Cs2CaH2F2 [I4/mmm], pressurized to 4 GPa
functional: DFT-LDA
calculated band gap: 3.09 eV

MgTaSb [P4/nmm]
functional: hybrid DFT (HSE06)
remark: doubtful: the cell is unstable against strain in DFT
elastic modulus C11: 84.14 GPa
elastic modulus C12: 144.6 GPa
elastic modulus C13: 53.00 GPa
elastic modulus C33: 186.0 GPa
elastic modulus C44: 34.66 GPa

aluminium niobate [P21/c], with the lattice vectors of ScNbO4
functional: DFT (PBEsol)
remark: without LO-TO splitting
highest-frequency Γ mode without LO–TO splitting: 730 cm^-1

MnCo5Ni2 [I4/mmm]
functional: hybrid DFT (HSE06)
near-Fermi-level density of states (DOS, window half-width ≈ 0.2 eV): 0.263 states/eV per atom
spin polarization ratio near the Fermi energy: -8.84 %
maximum local spin moment: 3.848 Bohr magnetons